First-principles data

InGeSi (space group I4/mmm) was studied in DFT-r2SCAN, where its ΔH_f equals 0.26 eV per atom. CaMgRh2O5 (space group C2/m, #12) was studied in DFT-r2SCAN, where its ΔH_f equals -1.90 eV per atom. Within DFT-r2SCAN, Au3IrOF4 (space group P-1, #2) is found to have a ΔH_f of -0.94 eV per atom. Within r2SCAN+rVV10, B24C3O2 (space group Cm) is found to have a ΔH_f of -0.42 eV per atom. Within DFT-r2SCAN, Au2GaSi2 (space group P21/m, #11) is found to have a ΔH_f of -0.07 eV per atom. Within DFT-r2SCAN, PtHfTeSe6 (space group P1, #1) is found to have a ΔH_f of -0.66 eV per atom. NiAl3Ge3 (space group Cmmm, #65) was studied in DFT-r2SCAN, where its ΔH_f equals -0.15 eV per atom. Within r2SCAN+U+rVV10, CrVF7 (space group C2, #5) is found to have a ΔH_f of -3.00 eV per atom.